V2CrS6 [P-31m] by rVV10 => density of states within about 0.4 eV of the Fermi energy 0.597 states/eV per atom, spin polarisation near the Fermi level -16.53 %, Hill shear modulus 26.07 GPa, Hill-averaged Young's modulus 65.24 GPa, highest zone-center phonon frequency of the computed cell 380.1 1/cm, largest on-site spin moment 2.078 Bohr magnetons